Calculated properties

We ran HSE06 at r²SCAN's lattice on Li_i in GaAs (tetrahedral Td center with net charge +1) and found that its mean distance from Li to 4 As neighbours (for the defect's Li, 64-site cell, one k-point) is 2.498 Å.